Simulation summary

Formula, Space group, System, Functional, Remark, Result, measured
(100) Hf₃Ge₂ surface, P4/mbm, 10.8-Å-thick slab, GGA-PBE, -, density of states within about 0.2 eV of the Fermi energy 0.878 states/eV per atom, -
WC-type NbN, -, "tungsten substituting for niobium, 1/18 substitution", GGA-PBEsol, -, density of states within about 0.4 eV of the Fermi energy 0.100 states/eV per atom, -
WMo₃S₈, Cm, "2D sheet, 2 ML", HSE06@PBE, -, electron affinity χ 3.83 eV, -
Mo₆CoIr, Pm3̄, -, GGA-PBE, -, net magnetic moment μ 0.24 Bohr magnetons per atom, -
BiSb₃Se₃Te₃, Cm, "2D sheet, 2 ML", PBE+D3, -, average electron effective mass 0.12 m₀, -
CdZn₃O₄, P3m1, "neutral zinc-on-cadmium antisite defect, 32-atom supercell, elemental reference states", revPBE, doubtful: it includes the strain energy of another functional's geometry, defect formation enthalpy ΔHf -1.78 eV, -
MoO3, Ama2, -, PBE+D3(BJ), -, ε(0) 10.3, MoO3 (Pnma): static permittivity = 17 (at 1 kHz)
CdZn5O6, P3m1, "Al substituting for Zn (site 1 of 5), 1 in 15", PBE+U+D3(BJ), -, computed energy gap between occupied and unoccupied states 0.000 eV, -